Calculated properties

| Crystal | Space group | Case | Theory | Remark | Result |
|---|---|---|---|---|---|
| AlN | - | C–O defect pair (C$_{N}$–O$_{N}$), charge 0, Cs symmetry, atom: the defect's C, with 4 Al as neighbours | DFT (r2SCAN) | - | on-site IFC along the stiffest principal axis (rest of the lattice fixed) 27.6 eV/Å²; middle eigenvalue of the on-site force-constant matrix with all other atoms held fixed 25.3 eV/Å²; on-site force constant along the softest direction (all other atoms fixed) 24.2 eV/Å² |
| GaAs | F$\bar{4}$3m | Se dopant on the As sublattice at the Ga-core Lomer dislocation (pure edge), Burgers vector 1/2⟨110⟩, line along ⟨110⟩, glide plane (001), core structure: 5/7 ring, one defect per 16.0 Å of line | DFT (r2SCAN) | this method missed its lab check in Si; includes the potential of a charged line, which depends on the cell; the crystal between the cell's cores is strongly sheared | defect–dislocation interaction energy, attraction counted as positive, Fermi energy 0.24 eV above the valence band edge 0.83 eV; defect–dislocation interaction energy, attraction counted as positive, Fermi energy 0.37 eV above the valence band edge 0.83 eV |